Computed values

Task: estimate the r2SCAN+rVV10//rev-vdW-DF2 result for the reaction Si2H6* → 2 SiH3* on Ni/Si-terminated NiSi(111) precovered with 8.6 CO per nm² (1.16 nm² cell) (remark: the same calculation in rev-vdW-DF2 missed its lab check on clean surfaces' barriers; the saddle has no imaginary mode on a rigid slab; the surface itself rearranges; the layer rearranges into a higher form than its reference, and a lower one may exist; DFT didn't follow the whole path).
Answer: E_TS − E(gas-phase reactant) 1.48 eV

Q: What does rev-vdW-DF2 give for the dissociation of adsorbed SiH2Cl2 into adsorbed SiHCl2 and H on the Si-terminated C54-TiSi2(111) surface precovered with 3.7 N(CH3)2/nm² (1.36 nm² cell) (remark: this method missed its lab check on clean surfaces' barriers; the layer rearranges into a higher form than its reference, and a lower one may exist; any barrier to entering the layer is left out)?
A: The E_TS − E(gas-phase reactant) is 0.02 eV.

Task: estimate the RPBE//rev-vdW-DF2 result for the reaction ScCp3* → ScCp2* + (Cp)* on Al/Sc-terminated Al3Sc(111) precovered with 2.5 CH3CH(CH2)CH3 per nm² (2.03 nm² cell) (remark: the barrier may be too high, as the path starts above the reactants' lowest state; any barrier to entering the layer is left out; only an estimate, as no saddle converged).
Answer: E_TS − E(gas-phase reactant) 1.60 eV

Q: What does RPBE//rev-vdW-DF2 give for the reaction SiH3N(CH3)2* → SiH2N(CH3)2* + H* on Co/Si-terminated CoSi(100) precovered with 3.4 CO per nm² (1.17 nm² cell)?
A: The E_TS − E(gas-phase reactant) is -0.72 eV.

Task: estimate the r2SCAN+rVV10//rev-vdW-DF2 result for Al(CH3)2Cl(ads) → Al(CH3)Cl(ads) + CH3(ads) on IrAl(110) (Al/Ir termination, Al precoverage 3.9 nm⁻²) (1.02 nm² cell) (remark: the same calculation in rev-vdW-DF2 missed its lab check on clean surfaces' barriers; the saddle is mainly another motion than the bond's breaking; further bonds break past the saddle).
Answer: E_TS − E(gas-phase reactant) -1.45 eV

Task: estimate the RPBE//rev-vdW-DF2 result for the reaction Ru(acac)2(CO)2* → Ru(CH3C(O)CHC(CH2)O)(acac)(CO)2* + H* on Ru(0001) precovered with 4.4 C2H5 per nm² (1.59 nm² cell, acac: acetylacetonate) (remark: the layer rearranges into a higher form than its reference, and a lower one may exist; the search may have missed a lower arrangement of the layer; any barrier to entering the layer is left out; the top lies below the separated reactants or products).
Answer: E_TS − E(gas-phase reactant) 3.27 eV

Task: estimate the r2SCAN+rVV10//rev-vdW-DF2 result for the reaction Si2Cl6* → 2 SiCl3* on Si-terminated IrSi(011) (axes b < a < c) precovered with 19.1 Ir per nm² (1.57 nm² cell) (remark: the same calculation in rev-vdW-DF2 missed its lab check on clean surfaces' barriers; DFT didn't follow the whole path; the saddle is mainly another motion than the bond's breaking).
Answer: E_TS − E(gas-phase reactant) -0.44 eV

Task: estimate the RPBE//rev-vdW-DF2 result for the reaction AlH3(N(CH3)3)* → AlH2(N(CH3)3)* + H* on Al-terminated Al3Ti(110) precovered with 3.6 CH3CH(CH3)O per nm² (1.4 nm² cell) (remark: the layer rearranges into a higher form than its reference, and a lower one may exist; the top lies below the separated reactants or products).
Answer: E_TS − E(gas-phase reactant) 1.11 eV and coverage-induced shift of the transition-state energy from its clean-surface value, both relative to the gas phase 1.58 eV